Crystal; Case; Method; Remark; Initial-state Ga 1s binding-energy shift (relative to its element's mean in the defect-free film) [eV]; Initial-state Ga 1s binding-energy shift (relative to the same atom without the defect) [eV]
amorphous InGaZnO4 of low density (5.53 g/cm³); "Ga atom (with a share of the trapped electrons; neighbours O at 1.81, 1.85 and 1.89 Å; nearest metal Zn at 2.59 Å; 1.56 Å from the defect) at an O vacancy (charge 0; the missing O was bonded to 1 In, 1 Ga and 1 Zn; nearest metals Ga at 1.6 Å, In at 1.8 Å, Zn at 1.9 Å, Zn at 3.1 Å and Zn at 3.1 Å)"; DFT-r2SCAN; "not checked against measurements; a learned potential made the glass; includes a lasting rearrangement of the glass; with the core hole its sign may differ"; 0.03; -0.06